DFT results

With r2SCAN+rVV10, we obtain for Cs3I5Mn (I4/mcm) a largest on-site spin moment of 4.506 μ_B.
Calculations on P substituting for Sb in V6GeSb (Pm-3) (1 in 4) with PBEsol+DMFT yield a largest paramagnetic-state d-shell local moment at long times of 0.281 μ_B and a largest instantaneous d-shell moment m_inst of 1.899 μ_B.
Calculations on Ca incorporated on the Mg sublattice (next to 5 Mg, 8 Rh and 1 Sc) in Mg4Rh5Sc (P4/mmm) (substituted fraction x = 1/16) with PBEsol yield a N(E) within ~0.4 eV of E_F of 0.581 states/eV per atom.
With EAM (force field), we obtain for AgCu4Ni2Pt (Pmm2) a Voigt–Reuss–Hill shear modulus of 35.95 GPa, a Hill Young's modulus E_H of 97.19 GPa, a highest phonon frequency at q = 0 for the cell used in the calculation of 271.9 cm^-1, an excess enthalpy over a mechanical mixture of Pmm2 Ni3AgCu4 and Pmm2 Pt3AgCu4 of -12.06 meV per atom, a VRH Poisson's ratio of 0.352 and a longitudinal wave speed c_L in a polycrystal of 3.751 km/s.
Calculations on a (1 0 1)-oriented ordered W0.5Mo0.5Pd2 surface (P4/mmm) (film thickness 10.6 Å) with HSE06 (remark: doubtful: it includes the strain energy of another functional's geometry) yield a γ_surf of 2.0 J/m^2.
Experimentally, undoped BeS (F-43m) has a band gap of 5.5 eV. Calculations on Sn incorporated on the S sublattice in zinc-blende beryllium sulfide (substituted fraction x = 1/16) with RS-DDH yield a theoretical maximum gap around the Fermi energy of 1.405 eV, a theoretical energy separation between the highest filled and lowest empty states of 0.000 eV, a total magnetic moment per cell of 2 μ_B and a largest on-site spin moment of 0.620 μ_B.
With BEEF-vdW, we obtain for a (1 0 0)-oriented Al5Pd2Zr surface (I4/mmm) (film thickness 6.1 Å) (remark: doubtful) a N(E) within ~0.2 eV of E_F of 0.521 states/eV per atom.
With LDA, we obtain for a (0 0 1)-oriented Ag2ScZn surface (Cmcm) (film thickness 9.2 Å) an E_vac − E_F of 4.0 eV.
Calculations on a neutral Ru-on-La antisite (site 3 of 3) in La5Ru2Sn (Fmmm) (32-atom cell) with HISS yield a N(E) within ~0.4 eV of E_F of 0.612 states/eV per atom.
Calculations on a (1 1 0)-oriented indium arsenate surface (I41/amd) (film thickness 9.7 Å) with WC yield an EA of 5.9 eV.
With rMS-RPBEl, we obtain for Br incorporated on the Cl sublattice (site 1 of 2) in Cl5Cs2NbO (I4mm) (substituted fraction x = 1/20) a theoretical maximum gap around the Fermi energy of 2.182 eV and a theoretical energy separation between the highest filled and lowest empty states of 2.182 eV.
With r²SCAN, we obtain for a neutral S interstitial in S3Sc2Zr (P63/mmc) (pure-element reservoirs, 36-atom supercell) an E_f of 1.7 eV.
With r²SCAN, we obtain for CSV2 (R-3m) a frequency of the lowest Γ-point optical mode (negative values denote imaginary frequencies) of 195.1 cm^-1.
Calculations on AgCrCs2CuTe4 (Cm) with PBEsol yield a heat of formation of -0.4 eV per atom.
Calculations on the (11-20) surface of SrHSBr (P63mc) (7.0 Å film) with HSE06 yield an ionization energy of 6.1 eV.
Calculations on a neutral P-on-Ga antisite in Al4Ga3P7 (R3) (pure-element reservoirs, 28-atom supercell) with r²SCAN yield an E_f of 3.1 eV.